1. H-terminated Si(110) (apart from the reaction site), band of the Si-H stretch of SiH bonded to Si (one mode per cell) at the reacting site after the step Si2H5* → SiH* + SiH4(g) (at two bonded surface atoms (Si-Si2H5 and Si-H)), cell covering 1.3 square nanometres: PBEsol (remark: not checked against measurements; the product may have lower forms; rough, from few k-points) sum of the two in-plane components of the infrared intensity per cell 230 km/mol
2. tetragonal Ta5Ni4P4 [I4/m, tetragonal], relaxed using the r2SCAN functional: HSE06 (ρ₀λ)_a, constant mean free path 29.3 ×10⁻¹⁶ Ω m², (ρ₀λ)_c, constant mean free path 20.2 ×10⁻¹⁶ Ω m², resistivity × mean free path (constant MFP, based on direction-averaged conductivity) 25.5 ×10⁻¹⁶ Ω m²
3. first transition state in the aqueous cleavage of the Si-C bond of Si(CH2SiH3)2F-CH2SiH3 (a cluster model of SiC or SiCO) by HF, 3 further explicit waters, etchant at 1 mol/L, associative path; at this point: Si-F forms and 2 H transfers: B3LYP-D4/C-PCM Si–C distance to the leaving group 1.885 Å, magnitude of the imaginary frequency ν‡ 513 cm⁻¹, interatomic distance r(Si-F) for the developing bond 2.018 Å, angle between the forming bond and the leaving-group bond 85 deg
4. reaction [Zn(H2O)6]²⁺ + N2H4 ⇌ [Zn(N2H4)(H2O)5]²⁺ + H2O in aqueous solution, ligand, in any protonation state: hydrazine: PBE0-D3(BJ)/SMD//B3LYP-D4 with no outer waters (remark: the same calculation in ωB97M-V/SMD missed its lab check; the method's mean absolute error on like measurements is 8.8 log units) binding constant expressed as log10 K at 25 °C 4.5
5. the reaction CH2C* → CH2* + C* on Ru(10-11): optB88-vdW//rev-vdW-DF2 (remark: the same calculation in rev-vdW-DF2 missed its lab check) activation barrier relative to the adsorbed reactant 1.19 eV
6. rutile cell of 8 TiO2 formula units in which 1 Mg and 2 Ta occupy Ti sites, most stable arrangement identified, unstressed, Imm2 (No. 44), ideal rutile frame with a ≤ b: PBEsol (remark: the same calculation in r2SCAN+rVV10 missed its lab check; functionals disagree on how polar it is; the cell is polar, so this may be a frozen ferroelectric's response; undoped rutile TiO2 comes out much too soft) soft-mode frequency along the a axis 105 cm⁻¹, wavenumber of the soft transverse optical phonon polarised along b 105 cm⁻¹, soft-mode frequency along the c axis 69 cm⁻¹, soft-mode fraction of the ionic dielectric constant along a 0.13, soft-mode share of the b-axis lattice permittivity 0.13, soft-mode fraction of the ionic dielectric tensor component ε_ion,cc 0.58
7. Cu-Cu contact between fcc (001) faces with interfacial Cl at 7 at/nm², stacking from bottom to top, close-packed rows parallel: LAK + Landauer transport (remark: the same calculation in r2SCAN missed its lab check on sharp joins of pure metals; an idealized interface) area-specific resistance 3.88 fΩ m², average probability of electron reflection 81.1 %, area-normalised Landauer conductance, G/A 0.2093 ×10¹⁵ S/m²
8. Cl_O in an amorphous-HfO2 stack with Ti3AlC(001) electrodes on both sides, 1.9 angstrom from the electrode's outer atomic plane at interface no. 1, bonding partners 1 Al and 2 Hf, 7.2×10¹³ per square centimetre: r2SCAN (remark: one site in one model) ΔN_Bader of the electrode due to the defect (positive for electrons gained) 0.20, shortest bond length of the Cl atom, to Al 2.24 Å, charge state of the Cl atom by Bader charge partitioning -0.90 e
9. gaseous aluminium trifluoride (AlF3), Al atom (bonded to 3 F), in the isolated-molecule limit: HSE06 ΔSCF on r²SCAN+rVV10 geometries (remark: its lab check passed, but lacked some of these elements; its calibration, in a metal, may not carry over) Al 2p3/2 XPS binding energy on the vacuum scale with single-line experimental calibration 83.61 eV
10. monoclinic CuAl [C2/m, monoclinic], Al-rich by 0.2 at.%, β = 125°: PBEsol + dilute-defect thermodynamics (remark: the same calculation in r2SCAN missed its lab check on diffusion in compounds) Q_eff (Al vacancy, ∥ c, 300 °C), formation plus migration 2.21 eV, Q_eff (Cu vacancy, ∥ c, 300 °C), formation plus migration 1.43 eV, effective activation energy of Al interstitial diffusion along the c axis at 300 °C (formation + migration) 1.77 eV, effective activation energy of Cu interstitial diffusion along the c axis at 300 °C (formation + migration) 2.39 eV
11. In-Ga-O in the amorphous phase (In:Ga at. ratio 3:1), O atom (bonded to 4 In at 2.12 to 2.31 Å), pristine, quenched model 4: r²SCAN with semicore states (remark: such values missed their lab check; a learned potential made the glass) ¹⁷O quadrupole coupling constant (C_Q) 2.31 MHz
12. alpha-quartz GeO2, Ti substitutional on Ge, dopant-favourable growth limit, (Δμ_Ti, Δμ_Ge) = (-4.72, 0) eV with respect to the elements: r²SCAN with HSE06 band edges (remark: not checked against measurements) energy of formation for net charge 0 with the electron chemical potential at the VBM 0.45 eV, defect formation energy with E_F halfway between the VBM and CBM 0.45 eV
13. aqueous Ge–Si scission in a Ge(SiH3)(OH)2-SiH3 cluster used to model SiGe (H2O as the attacking species, ethylenediamine as the promoter), microsolvated by 3 extra waters, 1 mol/L etchant, associative route: ωB97M-V/SMD//B3LYP-D4 (remark: this method missed its lab check; in ωB97M-V/SMD it lies below a neighboring minimum, so is no barrier from that side) free energy of TS1 (Ge–O formation with H transfer) relative to the isolated reactants at 25 °C 39.7 kJ/mol
14. 4H-SiC (P63mc) with Ga on 6.25% of the C sites (3.0×10²¹ cm⁻³), periodic array of neutral dopants, site beside 4 Si (hexagonal), at the undoped r2SCAN lattice, site symmetry 3m, no spin-orbit coupling: LAK on r²SCAN geometries (remark: not checked against measurements; another form is close in energy, and other methods may prefer it; the valence band edge is ill-defined) theoretical mean energy of the second-lowest minority-spin impurity band in the gap (above the valence band edge) 1.09 eV, theoretical bottom of the second-lowest minority-spin impurity band in the gap (above the valence band edge) 0.59 eV, theoretical top of the second-lowest minority-spin impurity band in the gap (above the valence band edge) 2.68 eV, filling of the second-lowest minority-spin impurity band in the gap 83 %, share on Ga of the second-lowest minority-spin impurity band in the gap 33 %, share of the second-lowest minority-spin intragap impurity band carried by the host atoms adjacent to the Ga dopant 28 %
15. an intermediate of the gas-phase ligand exchange HfCl4 + AlI3 → HfCl3I + AlClI2, singlet, with both the old and the new bonds: ωB97M-V//ωB97X-D3(BJ) (remark: not checked against measurements) enthalpy change from the free reactants at 298 K -70.0 kJ/mol
16. alpha-quartz SiO2 [P3221, trigonal], Hf substitutional on Si neighboring an O vacancy, net magnetization 0 μB (q = +2), 1 μB (q = +1), metastable geometry for q = +1: r2SCAN (remark: it has rearranged away from the named sites; one charge is never the lowest (negative U); an unsure charge correction; such energies were too low in their lab check) vertical optical transition energy for electron ionization at q = +1 4.28 eV, vertical luminescence energy for valence-band hole capture, initial defect charge +1 2.32 eV
17. aqueous-phase OH⁻ attack cleaving the Sn–N linkage of the Sn(OH)3-NHSn(OH)3 cluster representing an oxidized tin nitride surface, microsolvated by 3 additional H2O, c(etchant) = 1 mol/L, bond hydrolysis: PBE0-D3(BJ)/SMD//B3LYP-D4 (remark: this method missed its lab check; the metal has fewer neighbors than in many solids, so may react far more easily than its film; the metal may hold too few waters; ωB97M-V's barriers on metals are below measured ones; forms with a further bridge, which can be much lower, were left out) ΔG‡ at 25 °C (maximum rise in G from the reactants or any prior minimum) 50.6 kJ/mol, common logarithm of the transition-state theory (TST) rate per bond per second in 1 molar etchant at 25 °C 3.9
18. a-Si3N4 surface bearing 4.3 NH2 groups and 4.3 NH groups per nm², reaction Hacac → acac* + H* (by O-H scission, opening one of the surface's Si-N bonds; Hacac = acetylacetone (enol)), 1.16 nm² surface unit cell, gas-phase pressure of 10 Pa: transition-state theory on optB88-vdW//r²SCAN+rVV10 (remark: r2SCAN+rVV10 missed its lab check on sticking probabilities; its edge-sharing tetrahedra may be unusually reactive; one patch of a glass that a learned potential made; the slab has a lower form; with estimated vibrations) log10 of the forward rate constant from the adsorbed state (s⁻¹) at 250 °C 8.0
19. an isolated pair of neutral Co and Se atoms, lowest electronic state found, positive if the Se end is positive: scalar-relativistic r²SCAN μ(R = 0.25 Å) -0.90 D, μ(R = 0.3 Å) 0.67 D, μ(R = 0.35 Å) 0.12 D, μ(R = 0.4 Å) 0.29 D, μ(R = 0.45 Å) 2.64 D, μ(R = 0.5 Å) 3.48 D
20. Ge-Si bond breaking by H2O in the water-solvated GeH(SiH3)(OH)-SiH3 cluster model of SiGe, extra explicit H2O: 3, medium: pure water, mechanism: direct with no adduct: LC-ωPBE-D3(BJ)/SMD//B3LYP-D4 (remark: this method missed its lab check) Gibbs energy change ΔG for forming the prereaction complex from the separated reactants at 25 °C 12.3 kJ/mol, G(TS) − G(separated reactants) at 25 °C for forming Ge-O, breaking Ge-Si and transferring H 176.7 kJ/mol, Gibbs free energy change from the separated reactants to the product complex at 25 °C -0.2 kJ/mol
21. layered hexagonal AlN doped with 50 cat% Y, held flat, σ = 0, single SQS configuration, Al24Y24N48: HSE06 on r²SCAN+rVV10 geometries (remark: this method missed its lab check) theoretical E_g (counting any defect levels) 2.22 eV
22. α-phase Al2O3(0001) surface after hydroxylation, with an areal density of bridging OH of 15.3 nm⁻², reaction OH* + EtSH → SEt* + H2O (surface group's replacement), cell cross-section 1.37 nm² parallel to the surface: r²SCAN+rVV10 zero-point vibrational contribution to the activation energy out of the adsorbed precursor state 0.02 eV, zero-point energy correction to the transition-state energy relative to the separated reactants 0.04 eV, ΔZPE_ads before reaction 0.01 eV
23. perovskite cell of 8 CaTiO3 units with 6 of its titanium atoms replaced by tin, space group P21, single quasi-random configuration, relaxed stress-free cell, referred to pseudocubic axes a ≤ b ≤ c: PBEsol (remark: not checked against measurements) a 3.917 Å, b lattice parameter 3.918 Å, unit-cell dimension c 3.920 Å, cell volume per formula unit 60.13 Å³, ⟨B–X–B⟩ angle (B = octahedral cation, X = bridging anion) 147.1 deg, maximum angular distortion of the unit cell from 90° 1.7 deg
24. electron-attachment-induced cleavage of vapor-phase LaBr2 into neutral LaBr and the atomic bromine anion: PBE0-D3(BJ)//ωB97X-D3(BJ) (remark: not checked against measurements; a ground state's spin is unsure) 0 K thermochemical limit for the reaction 1.31 eV